Simulation summary

* 4H-SiC [P63mc], Si vacancy defect paired with an interstitial F atom, polytype: 4H, defect charge: 0, total spin: 3/2, Si site: hexagonal, approx. defect point group: Cs: DFT-HSE06 (remark: a state with opposed spins is lower; not HSE06's ground state) combined contribution of all carbon atoms to the net spin magnetisation 2.69 electrons, combined contribution of all fluorine atoms to the net spin magnetisation 0.13 electrons, combined contribution of all silicon atoms to the net spin magnetisation 0.18 electrons